1. the reaction HCl* → Cl* + H* on Si-terminated CoSi2(111) precovered with 5.4 N per nm², 1.12 nm² cell: rev-vdW-DF2 (remark: this method missed its lab check on clean surfaces' barriers; the surface itself rearranges; the layer rearranges into a lower form than its reference; counts from the reactant's rearranged layer; may include a further rebuilding of the surface; the layer is metastable) E_a,rev (from separately adsorbed products) 1.22 eV
2. elementary step Si2H6* → SiH3SiH2* + H* on CoSi(100) (Co/Si termination, CH2CHCH2 precoverage 3.4 nm⁻²), 1.17 nm² surface supercell: r2SCAN+rVV10//rev-vdW-DF2 (remark: the same calculation in rev-vdW-DF2 missed its lab check on clean surfaces' barriers; the layer rearranges into a higher form than its reference, and a lower one may exist; the slab's lower magnetic state isn't used) E_a,rev (from separately adsorbed products) 0.03 eV, saddle-point energy with respect to the gaseous reactant -2.02 eV, change in transition-state energy from the clean surface, with both energies relative to the gas 0.44 eV
3. Si2H6* → 2 SiH3* on acac-precovered Ir(111) (3.1 acac/nm²), 1.61 nm² cell, acac: acetylacetonate: optB88-vdW//rev-vdW-DF2 (remark: the same calculation in rev-vdW-DF2 missed its lab check on clean surfaces' barriers; a bond is so stretched that an adsorbate may be little more than its pieces; the layer rearranges into a higher form than its reference, and a lower one may exist; the layer has a lower arrangement that the search missed; the search may have missed a lower arrangement of the layer; the path may rise further; only an estimate, as no saddle converged) E_a,rev (from separately adsorbed products) 3.01 eV
4. the reaction SiH3Cl* → SiH2Cl* + H* on Si-terminated Mo3Si(110) precovered with 17.7 F per nm², 1.35 nm² cell: RPBE//rev-vdW-DF2 (remark: the surface itself rearranges; the layer rearranges into a higher form than its reference, and a lower one may exist) E_a,rev (from separately adsorbed products) 1.36 eV, saddle-point energy with respect to the gaseous reactant 3.73 eV